DFT results

compound  symmetry  system  theory  remark  nearest-neighbor Mg-O distance (charge state -2) [angstrom]
ordered Hf0.5Zr0.5O2  #65  Mg in an interstitial position (Mg_i)  DD-RSH-CAM  this charge state isn't settled  1.91